First-principles data

## ordered AuAlSe$_{0.5}$S$_{1.5}$ (space group P1)
PBEsol results
formation energy: -0.66 eV per atom

## Pb$_{3}$GeS$_{3}$Se (space group Pmmm)
PBEsol results
formation energy: -0.44 eV per atom

## MgSiPSb (space group I212121)
LDA+SOC results
remark: doubtful: it includes the strain energy of another functional's geometry
formation energy: -0.18 eV per atom

## Al7Sb (space group P-6m2)
HSE06 results
formation energy: 0.14 eV per atom

## Al$_{3}$GaGeAs$_{2}$Se (space group Cm)
r2SCAN+D3(BJ)-ATM+SOC results
remark: doubtful: it includes the strain energy of another functional's geometry
formation energy: -0.48 eV per atom

## ZnSi$_{3}$ (space group P-6m2)
SCAN results
formation energy: 0.54 eV per atom

## Ag$_{2}$AlBTe$_{2}$Se$_{2}$ (space group C2)
PET-OMAD-S (machine-learned potential) results
formation energy: -0.15 eV per atom

## CsKLa2O4 (space group P-6m2)
MS-PBEl results
formation energy: -2.58 eV per atom

## Sn$_{3}$WS$_{2}$Se$_{3}$ (space group P3m1)
r2SCAN results
remark: doubtful: it includes the strain energy of another functional's geometry
formation energy: -0.18 eV per atom

## TiSiC$_{2}$ (space group Pmn2$_{1}$)
optB88-vdW results
remark: doubtful: it includes the strain energy of another functional's geometry
formation energy: -0.19 eV per atom

## ScInGaAl3P6 (space group P3)
LDA results
formation energy: -0.52 eV per atom

## In2IClBr4 (space group P1)
MACE-MPA-0+D3(BJ) (machine-learned potential) results
formation energy: -1.13 eV per atom

## Mn$_{3}$HgS$_{2}$Te$_{2}$ (space group P3m1)
LAK results
remark: not the ground state; doubtful: it includes the strain energy of another functional's geometry
formation energy: -0.63 eV per atom

## CsSnBr$_{3}$ (space group R-3c)
PBEsol results
formation energy: -1.36 eV per atom

## CaPdCu (space group Imma)
r2SCAN+rVV10+SOC results
formation energy: -0.47 eV per atom

## NbRh$_{3}$In$_{2}$ (space group P4/mmm)
LDA results
remark: doubtful: it includes the strain energy of another functional's geometry
formation energy: -0.40 eV per atom